compound; space group; case; theory; remark; result
gaseous CoCl2(py)⁻; -; anion of: dichloro(pyridine)cobalt; ωB97M-V//ωB97X-D3(BJ); -; ground-state spin multiplicity 3
Zr impurity replacing Hf at the 180° DW on (010) in the polar o-phase (Pca2_1) of Hf0.5Zr0.5O2; -; with the tetragonal pattern reversed and the polar layers in register, which is locally Pbca, cations ordered in planes that alternate along c, at +1% biaxial strain across the polar axis, charge 0, defect at (0, 0, 0) of the non-polar parent's cell, one defect per 53 Å² of wall, wall moving with oxygen crossing the cation plane; r²SCAN on r²SCAN+rVV10 geometries; not checked against measurements; "barrier for the wall to step through the defect (easier direction) 0.820 eV; barrier for the wall to step through the defect (harder direction) 0.826 eV; highest overall climb for the wall to pass the defect (easier direction) 0.824 eV; highest overall climb for the wall to pass the defect (harder direction) 0.826 eV; barrier for the same area of wall without the defect 0.820 eV"
wurtzite InN; P63mc; interstitial Ni; r2SCAN; a lower state may be missing; "unpaired electrons (charge +2) 2; local moment on the Ni atom (charge +2, in its PAW sphere) 1.25 μB"
gaseous BH2(iPr); -; name: isopropylborane; B2GP-PLYP-D3(BJ)//ωB97X-D3(BJ); -; "vertical ionization energy 10.73 eV; adiabatic ionization energy 9.53 eV"
ion-pair production in the gas phase (e + CHFBr2 → CHFBr⁺ + Br⁻ + e); -; -; ωB97M-V//ωB97X-D3(BJ); not checked against measurements; thermochemical threshold energy at 0 K 7.73 eV
interstitial hydrogen in amorphous indium gallium zinc oxide (In:Ga:Zn = 2:1:3); -; 162-atom supercell, sample 6; HISS + transition-state theory with r²SCAN prefactors; "a learned potential made the glass; the activation energy is too high, to judge by measurements"; "log10 of the defect's diffusivity in cm²/s (charge +1, at 100 °C) -21.2; log10 of the defect's diffusivity in cm²/s (charge +1, at 200 °C) -16.9; log10 of the defect's diffusivity in cm²/s (charge +1, at 300 °C) -14.1; log10 of the defect's diffusivity in cm²/s (charge +1, at 400 °C) -12.2"
gas-phase electron-impact dissociative ionization InHBr + e⁻ → Br⁺ + InH + 2e⁻; -; -; r²SCAN-D4//ωB97X-D3(BJ); not checked against measurements; thermochemical threshold energy at 0 K 14.28 eV
Σ43 (335)[1-10] symmetric tilt grain boundary in bcc W; -; -; LAK + Landauer transport; the same calculation in r2SCAN missed its lab check; "specific resistance 1.30 fΩ m²; mean electron reflection probability 48.5 %; Landauer conductance per area 0.3747 ×10¹⁵ S/m²"
low-density amorphous InGaZnO4 (5.24 g/cm³); -; "O atom (bonded to 1 In and 2 Zn; 3.70 Å from the defect) at an O vacancy (charge 0; the missing O was bonded to 1 In and 3 Zn; nearest metals Zn at 1.8 Å, In at 1.9 Å, Zn at 2.3 Å and Zn at 2.7 Å)"; r2SCAN; "not checked against measurements; a learned potential made the glass; with the core hole its sign may differ"; "initial-state O 1s binding-energy shift (relative to its element's mean in the defect-free film) -0.38 eV; initial-state O 1s binding-energy shift (relative to the same atom without the defect) 0.19 eV"
O vacancy with 2 added H atoms near the amorphous Al2O3/amorphous InGaZn4O7 interface; -; 1.9 Å into the a-Al2O3 from interface 1; HSE06; "one site in one model; shallow levels aren't counted; the passivant doesn't stay bonded at the defect; its depth differs with its charge"; "stable charge with the Fermi level at the VBM of amorphous InGaZn4O7 4 e; stable charge with the Fermi level at the CBM of amorphous InGaZn4O7 2 e"
formation of MoO2Br* and HBr* from MoO2Br2* and H* on Si-terminated MoSi2(10-11) (hexagonal phase); -; -; harmonic transition-state theory on RPBE//rev-vdW-DF2; -; "log10 of the forward rate constant in s⁻¹ (200 °C, per site at unit coverages) -0.6; log10 of the forward rate constant in s⁻¹ (300 °C, per site at unit coverages) 1.9; log10 of the forward rate constant in s⁻¹ (400 °C, per site at unit coverages) 3.7; log10 of the backward rate constant in s⁻¹ (300 °C, per site at unit coverages) 7.5"
dissociation of adsorbed SiHF3 into adsorbed SiHF2 and F on Ru(0001); -; -; optB88-vdW//rev-vdW-DF2; "the same calculation in rev-vdW-DF2 missed its lab check; the path may rise further; it probably has a faster way to split; only an estimate, as no saddle converged"; "activation barrier from the adsorbed reactant 0.77 eV; energy of the transition state relative to the gas-phase reactant 0.48 eV"
one F atom on free-standing monolayer 1H-MoS2 with O in place of one S of the upper face; -; -; r²SCAN+rVV10; barely checked against measurements; "binding energy (at its deepest site, against the free atom, positive if bound) 1.39 eV; energy relative to ½ F2 (at its deepest site) -0.54 eV"
TiO2:Al (rutile, 2 Al_Ti + 1 V_O in 16 f.u.); -; most stable configuration found, (101)-oriented film, +2% in-plane biaxial strain, P1 symmetry; HSE06 on r²SCAN+rVV10 geometries; "not checked against measurements; the rutile cell can't hold a distortion that may lower it; for one orientation of the dopants"; calculated band gap 3.60 eV
Al2Ti; Cmmm; Al-rich by 0.2 at.%, lattice parameter a smaller than b; r²SCAN + transition-state theory with r²SCAN vibrations; "this method missed its lab check on diffusion in compounds; uses lower magnetic states in which it wasn't relaxed; a lower path may exist"; "Arrhenius activation energy at 300 °C of the net-transport (not tracer) diffusivity of whole formula units (along c) 3.59 eV; log10 of the net-transport (not tracer) diffusivity of whole formula units in cm²/s at 100 °C (along c) -51.0; log10 of the net-transport (not tracer) diffusivity of whole formula units in cm²/s at 300 °C (along c) -34.1; log10 of the net-transport (not tracer) diffusivity of whole formula units in cm²/s at 400 °C (along c) -29.4; prefactor of the net-transport (not tracer) diffusivity of whole formula units (along c) 0.003 cm²/s; activation volume of the net-transport (not tracer) diffusivity of whole formula units (along c) 1.05 atomic volumes"
amorphous In-Ga-Zn-O (In:Ga:Zn = 1:1:2); -; "Ga atom (bonded to 4 O; 2.59 Å from the defect) at an O vacancy holding two H (charge +2; as one H on metal and a hydroxyl; the missing O was bonded to 1 In, 1 Ga and 2 Zn; nearest metals In at 2.0 Å, Zn at 2.2 Å, Zn at 2.4 Å, Ga at 2.6 Å and Zn at 3.5 Å)"; r2SCAN; "such values missed their lab check; a learned potential made the glass; includes a lasting rearrangement of the glass"; "quadrupole coupling C_Q of ⁷¹Ga 24.6 MHz; field-gradient asymmetry η 0.43"
gas-phase reaction HfCpCl3 + Si(OH)(CH3)(OSiH3)2 → Hf(OSi(CH3)(OSiH3)2)CpCl2 + HCl; -; "second reactant: a molecular model of a silanol beside a methyl; surface modeled: a low-k organosilicate"; ωB97X-D3(BJ); -; "reaction entropy at 298 K and 1 bar -66.0 J/(mol K); zero-point contribution to the reaction enthalpy -8.5 kJ/mol"
amorphous In-Ga-Zn-O (In:Ga:Zn = 1:4:1); -; O atom (of those within 4 Å) whose 1s level changes most at an O vacancy holding one H (charge +1); r²SCAN ΔSCF; "not checked against measurements; a learned potential made the glass; some sites include a lasting rearrangement of the glass"; scatter (1σ) of the core-level O 1s binding-energy shift (over 6 sites) 0.43 eV
Si(OH)3-SiH3 + H2O (F⁻-assisted aqueous Si–Si cleavage, Si cluster model); -; 1 M etchant, 3 more waters treated explicitly, associative channel; ωB97M-V/C-PCM//B3LYP-D4; this method missed its lab check; "Gibbs energy barrier at 25 °C (largest rise from the reactants or any minimum reached first) 60.8 kJ/mol; log10 of the Eyring rate per bond in s⁻¹ (25 °C, 1 mol/L of etchant) 2.1"
vacuum-separated HfO2 (001) slab containing 4 cation planes and constructed from the tetragonal structure (space group P42/nmc); -; each surface loses 2 O per 25 Å² cell and gains 2 F per O lost, hkl referred to a 3.6 × 3.6 × 5.2 Å cell; PBEsol on r²SCAN+rVV10 geometries; not checked against measurements; energy of the crystal that it was cut from relative to the bulk monoclinic (P21/c) phase 134.8 meV per cation
tetragonal (P42/nmc) ZrO2 with La on 6.25% of the cation sites, Ga on 6.25% of the cation sites and compensating vacancies on 3.12% of the O sites; -; stress-free, one quasi-random Zr28La2Ga2O62 cell; HSE06 on r²SCAN+rVV10 geometries; not checked against measurements; calculated band gap (counting any defect levels) 5.54 eV
an isolated pair of neutral Cl and Au atoms; -; lowest electronic state found, relative to the separate atoms; scalar-relativistic r²SCAN; not checked against measurements; "interaction energy (1.3 Å apart) 33.49 eV; interaction energy (1.4 Å apart) 20.02 eV; interaction energy (1.5 Å apart) 11.18 eV; interaction energy (1.6 Å apart) 5.427 eV; interaction energy (1.8 Å apart) -0.546 eV; interaction energy (2 Å apart) -2.653 eV"
reaction Mo((CH3)3CN)2(N(CH3)2)2* → Mo((CH3)3CN)2(CH3NCH2)(N(CH3)2)* + H* on Mo(110) precovered with 9.1 O per nm²; -; lateral cell area: 1.75 nm²; RPBE//rev-vdW-DF2; "the layer rearranges into a higher form than its reference, and a lower one may exist; the barrier may be too high, as the path starts above the reactants' lowest state; the reactant is unbound in this method, so this means little"; activation barrier from the adsorbed reactant 0.47 eV
stack of two antiparallel PtS2 monolayers slipping from the AbC AcB to the AbC BaC stacking sequence; -; anion positions in capital letters, lowest atomic plane first; rev-vdW-DF2; "not checked against measurements; sensitive to the choice of valence shells"; "interlayer binding energy 20.73 meV/Å²; sliding barrier 25.22 meV per unit cell; sliding barrier per area 2.316 meV/Å²; peak interlayer shear stress 576 MPa"